tetragonal Ba$_2$SrMg in No. 123, (110) face, 12.2 Å film by PBEsol (remark: doubtful) -> mean density of states in a window of roughly ±0.2 eV centred on E$_F$ 1.361 states/eV per atom
GaAlSb2 in I-42d, (110) surface, 8.7 Å film by LDA -> electron affinity 4.17 eV
cubic Cs$_2$KMoBr$_6$ in No. 225 by r2SCAN -> volume per atom 37.1 Å^3/atom
rhombohedral Cs$_4$BeP$_2$ in No. 166 by LDA -> C33 39.71 GPa, C44 5.75 GPa, Hill-averaged Poisson ratio 0.311, v$_L$ (polycrystal) 2.706 km s⁻¹, shear sound speed (polycrystalline) 1.416 km s⁻¹, Θ$_D$ (elastic) 142.2 K
cubic CaYAuAg in No. 216 by PBEsol -> mean density of states in a window of roughly ±0.2 eV centred on E$_F$ 0.672 states/eV per atom, average band velocity magnitude at E$_F$ 5.796 10⁵ m/s
MoN in P63/mmc, As substituting for Mo (site 1 of 2), 1 in 16 by r2SCAN+SOC (remark: doubtful: it includes the strain energy of another functional's geometry) -> energy of substitution 3.58 eV
In2GaAl3Sb6 in Pm, Si substituting for Sb (site 4 of 6), 1 in 24 by r2SCAN (remark: doubtful) -> energy of substitution 1.14 eV
cubic Ba$_2$RuFeO$_6$ in No. 225, substitutional Ir impurity at the Fe site (IrFe), 1 in 4 by WC (remark: not the ground state; doubtful: the cells may be in different spin or electronic states, so their differences needn't come from the stated change) -> mean density of states in a window of roughly ±0.4 eV centred on E$_F$ 0.401 states/eV per atom, spin polarization near the Fermi level 17.87 %, cell spin magnetic moment 20.32 Bohr magnetons
hexagonal Cu$_6$InSn in No. 187, (11$\bar{2}$0) face, 13.6 Å film by HISS -> E$_{vac}$ − E$_F$ 4.33 eV
CrFe3Ir4 in I4/mmm, (100) surface, 3.7 Å film by r2SCAN (remark: doubtful) -> E$_{vac}$ − E$_F$ 4.98 eV
TiTa2Ru6Al3 in P-3m1 by HSE06 -> mean density of states in a window of roughly ±0.4 eV centred on E$_F$ 0.384 states/eV per atom
orthorhombic Mn$_6$Fe$_2$Co$_3$Ge in No. 38 by PBEsol -> mean density of states in a window of roughly ±0.4 eV centred on E$_F$ 0.936 states/eV per atom, spin polarization near the Fermi level 53.49 %, largest atomic spin magnetic moment 2.578 Bohr magnetons, alloy formation enthalpy from the Cmmm parent compounds Mn$_6$Co$_5$Ge and Mn$_6$Fe$_5$Ge 14.47 meV/atom